| compound | space group | case | method | distance from Hg to its farthest first-shell neighbor [Å] | volume change [%] |
|---|---|---|---|---|---|
| Sn4Hg2S3Te3 | Pm | at 2 GPa | HSE06 hybrid DFT | 2.491 | -4.502 |